Simulation summary

La2Sn2O7 pyrochlore, O vacancy
functional: the study of a defect (r2SCAN, against HSE06's band edges)
mid-gap formation energy of an O vacancy at the oxygen-poor limit: 0.39 eV

Ta4V2Re4O29 (R32)
functional: G₀W₀@r2SCAN
theoretical band gap by G0W0: 2.20 eV

WMo6Be6B8 (P63/m), (11-20) surface
functional: r2SCAN
surface energy: 2.93 J/m²

ZnBe8(SeO5)(SeO4)8 (P1, No. 1)
functional: G₀W₀@r2SCAN, before the exciton
theoretical band gap by G0W0, before the exciton: 6.49 eV

TiNb2S9 (P21/m, No. 11)
functional: r2SCAN+rVV10
bulk modulus: 46 GPa

Mg12TeS11 (Pmmm), interstitial H
functional: the study of a defect (r2SCAN, against HSE06's band edges)
defect's formation energy in mid-gap, under the growth that favours it: 2.26 eV

Zr4SiN3 (P63/mmc)
functional: r2SCAN
formation energy: -1.58 eV per atom

Zr3NiBi7 (Pnma)
functional: r2SCAN
shear modulus: 43 GPa
Young's modulus: 109 GPa